Simulation summary

dhcp Pd (P63/mmc) | r²SCAN (remark: without LO-TO splitting) | highest phonon wavenumber at q = 0 (without LO–TO splitting): 219 1/cm
intermetallic Pd3Au (I4/mmm), at 4 gigapascals | HSE (remark: without LO-TO splitting) | highest phonon wavenumber at q = 0 (without LO–TO splitting): 207 1/cm
iron aluminum silicide (Fe5Al4Si) (P4/mmm) | PET-OMat-S (machine-learned potential) (remark: without LO-TO splitting) | highest phonon wavenumber at q = 0 (without LO–TO splitting): 364 1/cm
Ca2Pt3Si (R-3m) | PET-MAD-S 1.6 (machine-learned potential) (remark: without LO-TO splitting) | highest phonon wavenumber at q = 0 (without LO–TO splitting): 272 1/cm
La3SbBiAs (C2/c), at 1 GPa | r²SCAN (remark: without LO-TO splitting) | highest phonon wavenumber at q = 0 (without LO–TO splitting): 152 1/cm
intermetallic Co4Zn (I4/m), at 12 gigapascals | PET-OMat-S (machine-learned potential) (remark: without LO-TO splitting) | highest phonon wavenumber at q = 0 (without LO–TO splitting): 292 1/cm
intermetallic Ti5MoCo4 (P4/mmm), +0.75% (110) biaxial strain | EAM (force field) (remark: without LO-TO splitting) | highest phonon wavenumber at q = 0 (without LO–TO splitting): 270 1/cm
intermetallic La8AgAuAl2 (I4/mmm) | r²SCAN (remark: without LO-TO splitting) | highest phonon wavenumber at q = 0 (without LO–TO splitting): 220 1/cm
SrYAgSe3 (Cmcm) | r²SCAN (remark: without LO-TO splitting) | highest phonon wavenumber at q = 0 (without LO–TO splitting): 191 1/cm
K3ClBr2 (P-3m1), at 0.5 gigapascals | r²SCAN (remark: without LO-TO splitting) | highest phonon wavenumber at q = 0 (without LO–TO splitting): 174 1/cm
intermetallic BaCoIn3 (Pm-3m) | GGA-PBEsol (remark: without LO-TO splitting) | highest phonon wavenumber at q = 0 (without LO–TO splitting): 265 1/cm
BaSiSe3 (C2/m) | GGA-PBEsol (remark: without LO-TO splitting) | highest phonon wavenumber at q = 0 (without LO–TO splitting): 460 1/cm